Computed values

dissociative ionization of gaseous SeOCl2 into SeCl2 + O⁺ + 2 e⁻ by electron impact
functional: CCSD(T)//ωB97X-D3(BJ)
remark: not checked against measurements
thermochemical threshold energy at 0 K: 17.19 eV

rock-salt ScP (#225)
functional: optB88-vdW//rev-vdW-DF2
remark: not checked against measurements
harmonic free energy of formation at 200 °C (from solid Sc and black phosphorus): -1.589 eV/atom
harmonic free energy of formation at 300 °C (from solid Sc and black phosphorus): -1.584 eV/atom
harmonic free energy of formation at 400 °C (from solid Sc and black phosphorus): -1.579 eV/atom

non-crystalline Si3N4 with 4.3 surface NH2 and 4.3 surface NH per square nanometer, reaction Mo(CO)6 → Mo(CO)5* + CO at a full inhibitor layer of acetylacetone (enol) (bound by Hacac + NH2* → C5H7O2* + NH3; 3.4 per nm²), 1.16 nm² cell, gas at 10 Pa
functional: transition-state theory on HSE06-D3(BJ)//r2SCAN+rVV10
remark: not checked against measurements; from a constrained structure, not a true saddle; its edge-sharing tetrahedra may be unusually reactive; one patch of a glass that a learned potential made; the slab has a lower form; with estimated vibrations
log10 of the rate constant of the reaction from the adsorbed state in s⁻¹ (250 °C): -48.6

Ru(0001) (clean surface), surface Ru atom (bonded to H and 9 Ru, and to C and Hf of the adsorbate; 0.1 Å above the adsorbate-free surface's top heavy atom) beside reacted Hf(MeCp)2Me(OMe) (split into C13H17HfO (on Ru) and CH3 (on Ru)), coverage 0.63 per nm²
functional: r2SCAN on r2SCAN+rVV10 geometries
remark: other products may be lower
Bader charge of Ru (ground state): -0.01 e
Bader charge of Ru (with the core hole, counting its charge): -0.28 e